{"compound": "tetragonal ScRh2Pt", "space_group": "P4/mmm", "method": "BEEF-vdW", "DOS within ~0.2 eV of E_F [states/eV per atom]": 0.900, "⟨v_F⟩ [10⁵ m/s]": 4.213, "Hill shear modulus [GPa]": 94.10, "aggregate Young's modulus Y (VRH) [GPa]": 240.6, "elastic stiffness constant C11 [GPa]": 269.7, "elastic stiffness constant C12 [GPa]": 133.1}
{"compound": "cubic MgYPt2", "space_group": "Fm-3m", "method": "DFT (r2SCAN)", "DOS within ~0.2 eV of E_F [states/eV per atom]": 0.461, "⟨v_F⟩ [10⁵ m/s]": 8.010, "Hill shear modulus [GPa]": 21.78, "aggregate Young's modulus Y (VRH) [GPa]": 61.59, "elastic stiffness constant C11 [GPa]": 139.6, "elastic stiffness constant C12 [GPa]": 108.7}
{"compound": "rock salt indium nitride", "space_group": "Fm-3m", "system": "ε_[110] = -3%, uniaxial", "method": "MS-B86bl", "DOS within ~0.2 eV of E_F [states/eV per atom]": 0.016, "strain energy E_s [meV per atom]": 12.28, "uniaxial stress (tension positive) [GPa]": -9.033}
{"compound": "α-VIr", "system": "ε_[100] = -1.5%, uniaxial", "method": "hybrid DFT (HSE06)", "DOS within ~0.2 eV of E_F [states/eV per atom]": 0.143, "strain energy E_s [meV per atom]": 4.503, "uniaxial stress (tension positive) [GPa]": -7.121}
{"compound": "hexagonal TiPdAl", "space_group": "P63/mmc", "system": "under biaxial strain of +1% in the (0001) plane", "method": "DFT (r2SCAN)", "DOS within ~0.2 eV of E_F [states/eV per atom]": 0.678, "strain energy E_s [meV per atom]": 2.255, "half-trace of the in-plane stress tensor (compression negative) [GPa]": 2.596}
{"compound": "tetragonal AuInSn", "space_group": "P42/mmc", "method": "DFT (LDA)", "DOS within ~0.2 eV of E_F [states/eV per atom]": 0.333, "energy relative to the F-43m phase [meV per atom]": -0.94}
{"compound": "SnSi4C", "space_group": "Imm2", "method": "r²SCAN+SOC", "DOS within ~0.2 eV of E_F [states/eV per atom]": 0.116}
{"compound": "trigonal Ta5VC3", "space_group": "P3m1", "method": "DFT (r2SCAN)", "DOS within ~0.2 eV of E_F [states/eV per atom]": 0.280}
{"compound": "trigonal barium disilicide", "space_group": "P-3m1", "system": "+3.6% [0001]/[1-100] shear strain", "method": "DFT (LDA)", "DOS within ~0.2 eV of E_F [states/eV per atom]": 0.372, "⟨v_F⟩ [10⁵ m/s]": 5.739, "strain energy E_s [meV per atom]": 5.394, "shear stress [GPa]": 1.998}
{"compound": "orthorhombic ordered SrRu2Si1.5Ge0.5", "space_group": "Amm2", "system": "at 7.5 GPa", "method": "DFT (r2SCAN)", "DOS within ~0.2 eV of E_F [states/eV per atom]": 0.339}
{"compound": "CdZnGaAl2", "space_group": "I4mm", "method": "DFT (r2SCAN)", "DOS within ~0.2 eV of E_F [states/eV per atom]": 0.223, "Drude ħω_p (rms average over x, y and z) [eV]": 7.113, "ħω_p,ab [eV]": 8.044, "unscreened plasma frequency along c [eV]": 4.731, "ρ_0λ averaged over transport directions [10⁻¹⁶ Ω m²]": 12.68, "basal-plane ρλ [10⁻¹⁶ Ω m²]": 9.916}
{"compound": "tetragonal Fe2CuAl3", "space_group": "P4/mmm", "system": "ε_[110] = +1.5%, uniaxial", "method": "DFT (LDA)", "DOS within ~0.2 eV of E_F [states/eV per atom]": 0.816, "spin polarization around the Fermi energy [%]": -20.89, "max. atomic spin moment m_s [μB]": 0.152}
{"compound": "cubic MgY3C", "space_group": "Pm-3m", "system": "uniaxial ε_[110] = +3%, ε_⊥ = 0", "method": "DFT-PBEsol", "DOS within ~0.2 eV of E_F [states/eV per atom]": 1.376, "strain energy E_s [meV per atom]": 7.438, "uniaxial stress (tension positive) [GPa]": 3.342}
{"compound": "tetragonal Sc2MgSi2", "space_group": "P4/mbm", "system": "keeping the Sc2AlSi2 lattice", "method": "DFT-PBEsol", "remark": "doubtful", "DOS within ~0.2 eV of E_F [states/eV per atom]": 0.385}
{"compound": "corundum V2O3", "space_group": "R-3c", "system": "-3% biaxial strain in the (10-10) plane", "method": "vdW-DF-cx", "DOS within ~0.2 eV of E_F [states/eV per atom]": 0.419, "spin polarization around the Fermi energy [%]": 40.26, "max. atomic spin moment m_s [μB]": 0.947, "experiment": "unstrained V2O3 (R-3c): ordered moment 1.2 μB (for V)"}
{"compound": "monoclinic Au3Ag2", "space_group": "C2/m", "system": "+2.4% biaxial strain parallel to (001), zero out-of-plane strain", "method": "DFT (r2SCAN)", "DOS within ~0.2 eV of E_F [states/eV per atom]": 0.258, "strain energy E_s [meV per atom]": 15.87, "half-trace of the in-plane stress tensor (compression negative) [GPa]": 5.626}
{"compound": "TaTiMo2", "space_group": "C2/m", "method": "WC", "DOS within ~0.2 eV of E_F [states/eV per atom]": 1.115, "⟨v_F⟩ [10⁵ m/s]": 4.502}
{"compound": "AuAsTe4", "space_group": "C2/m", "system": "+1.5% uniaxial strain along [100]", "method": "DFT (r2SCAN)", "DOS within ~0.2 eV of E_F [states/eV per atom]": 0.508, "strain energy E_s [meV per atom]": 0.725, "uniaxial stress (tension positive) [GPa]": 0.604}
{"compound": "trigonal HfVS2Te2", "space_group": "P-3m1", "method": "DFT (LDA)", "DOS within ~0.2 eV of E_F [states/eV per atom]": 0.694, "spin polarization around the Fermi energy [%]": 64.19, "max. atomic spin moment m_s [μB]": 1.305}
{"compound": "NbMo5PtIr", "space_group": "Pmm2", "method": "HSE12s+SOC", "DOS within ~0.2 eV of E_F [states/eV per atom]": 0.845}
{"compound": "YZn3Co2", "space_group": "Cmmm", "method": "EV93", "DOS within ~0.2 eV of E_F [states/eV per atom]": 0.656, "spin polarization around the Fermi energy [%]": -23.76, "max. atomic spin moment m_s [μB]": 1.233}
{"compound": "ZrNi5", "space_group": "Cmmm", "system": "+1.6% uniaxial strain along [010]", "method": "OFR2", "DOS within ~0.2 eV of E_F [states/eV per atom]": 1.034, "strain energy E_s [meV per atom]": 0.912, "uniaxial stress (tension positive) [GPa]": 2.012}
{"compound": "Hf3Ru", "space_group": "Immm", "method": "DFT (LDA)", "DOS within ~0.2 eV of E_F [states/eV per atom]": 0.898, "⟨v_F⟩ [10⁵ m/s]": 3.302}
{"compound": "orthorhombic NiAu2CuSn2", "space_group": "Immm", "system": "ε_[001] = +1.5%, uniaxial", "method": "AM05", "DOS within ~0.2 eV of E_F [states/eV per atom]": 0.432}
{"compound": "NiSe2", "space_group": "P-3m1", "system": "+2.4% biaxial strain in the (0001) plane", "method": "vdW-DF-cx", "DOS within ~0.2 eV of E_F [states/eV per atom]": 0.506, "⟨v_F⟩ [10⁵ m/s]": 4.913, "strain energy E_s [meV per atom]": 10.80, "half-trace of the in-plane stress tensor (compression negative) [GPa]": 3.829}
{"compound": "tetragonal CaAgCuSi2", "space_group": "I-4m2", "method": "DFT (LDA)", "DOS within ~0.2 eV of E_F [states/eV per atom]": 0.271, "Hill shear modulus [GPa]": 51.63, "aggregate Young's modulus Y (VRH) [GPa]": 132.4, "elastic stiffness constant C11 [GPa]": 169.4, "elastic stiffness constant C12 [GPa]": 43.74, "elastic stiffness constant C13 [GPa]": 77.08}
{"compound": "orthorhombic scandium digermanide", "space_group": "Cmcm", "system": "ε_[001] = +2.4%, uniaxial", "method": "DFT (LDA)", "DOS within ~0.2 eV of E_F [states/eV per atom]": 0.367, "strain energy E_s [meV per atom]": 5.155, "uniaxial stress (tension positive) [GPa]": 3.970}
{"compound": "antiperovskite La3InO", "space_group": "Pm-3m", "system": "at 1 GPa", "method": "MS-PBEl", "DOS within ~0.2 eV of E_F [states/eV per atom]": 0.569}
{"compound": "cubic TaPt3", "space_group": "Pm-3m", "method": "r²SCAN-L", "DOS within ~0.2 eV of E_F [states/eV per atom]": 1.338, "⟨v_F⟩ [10⁵ m/s]": 2.379}
{"compound": "rhombohedral GeSb3", "space_group": "R-3m", "method": "HISS", "DOS within ~0.2 eV of E_F [states/eV per atom]": 0.260}
{"compound": "tetragonal ZrNi2Si2", "space_group": "I4/mmm", "system": "under biaxial strain of -2.25% in the (110) plane", "method": "DFT (r2SCAN)", "DOS within ~0.2 eV of E_F [states/eV per atom]": 0.530, "strain energy E_s [meV per atom]": 14.55, "half-trace of the in-plane stress tensor (compression negative) [GPa]": -7.664}
{"compound": "tetragonal ScRuCo2C", "space_group": "P4/mmm", "method": "DFT-PBEsol", "DOS within ~0.2 eV of E_F [states/eV per atom]": 0.425, "spin polarization around the Fermi energy [%]": -34.29, "Hill shear modulus [GPa]": 126.3, "aggregate Young's modulus Y (VRH) [GPa]": 322.1, "elastic stiffness constant C11 [GPa]": 420.6, "elastic stiffness constant C12 [GPa]": 144.7}